Simulation summary

With vdW-DF2, we obtain for sulfur-site arsenic (site 1 of 6) in trigonal MoWNbS6 in P3m1, trigonal (1/24 substitution) (remark: doubtful: it includes the strain energy of another functional's geometry) a substitution energy of 2.6 eV.

Calculations on platinum-site tantalum (11-fold site) in trigonal Pt2Si in P31m, trigonal (1/18 substitution) with DFT (PBEsol) yield a substitution energy of 0.4 eV.

Calculations on sulfur-site selenium (site 2 of 2) in orthorhombic Sc2S3 in Fddd, orthorhombic (1/24 substitution) with r2SCAN+D3(BJ) yield a substitution energy of 0.6 eV.

Calculations on lead-site rhenium in macedonite (TiPbO3) (1/8 substitution) with TM (remark: doubtful: it includes the strain energy of another functional's geometry) yield a substitution energy of 4.5 eV.

Calculations on arsenic-site silicon in monoclinic SnLa4AsS2 in P2/m, monoclinic (1/4 substitution) with PET-MAD-S 1.6 (machine-learned potential) yield a substitution energy of 2.4 eV.

With TM, we obtain for aluminum-site zinc in cubic Al12W in Im-3, cubic (1/24 substitution) (remark: doubtful: it includes the strain energy of another functional's geometry) a substitution energy of 0.4 eV.

Calculations on palladium-site silver (12-fold site) in tetragonal InPd5Ge in P4/mmm, tetragonal (1/20 substitution) with r2SCAN meta-GGA yield a substitution energy of 0.3 eV.

Calculations on manganese-site nickel in θ-MnN in I4/mmm, tetragonal (1/16 substitution) with DFT (PBEsol) yield a substitution energy of 1.6 eV.